First-principles data

r²SCAN+rVV10 gives the reaction O-Zr(NEtMe)3* + H2O → O-Zr(NEtMe)2(OH)* + HNEtMe (co-reactant's ligand exchange; following O-H* + Zr(NEtMe)4 → O-Zr(NEtMe)3* + HNEtMe; the grafted Zr is bonded to one O and two OH of the surface) on hydroxylated α-Al2O3(0001), with 15.3 bridging OH per nm² (periodic cell with a 1.37 nm² cross section) (remark: the saddle covers only part of the step) a TS bond length of the new H-N bond of 1.11 angstrom, a TS bond length of the new Zr-O bond of 3.17 angstrom, a TS bond length of the scissile O-H bond of 1.46 angstrom and a TS bond length of the scissile Zr-N bond of 2.40 angstrom. r²SCAN+rVV10 gives the reaction O-W(NtBu)2(NMe2)* + H2S → O-W(NtBu)2(SH)* + HNMe2 (co-reactant's ligand exchange; following O-H* + W(NtBu)2(NMe2)2 → O-W(NtBu)2(NMe2)* + HNMe2; the grafted W is bonded to one O of the surface) on (101) surface of α-cristobalite SiO2 with 4.9 Q³ silanols per nm² (periodic cell with a 1.63 nm² cross section) a TS bond length of the new H-N bond of 1.52 angstrom, a TS bond length of the new W-S bond of 3.04 angstrom, a TS bond length of the scissile S-H bond of 1.49 angstrom, a TS bond length of the scissile W-N bond of 2.05 angstrom and an imaginary wavenumber of the transition state (lower limit) of 564 cm^-1.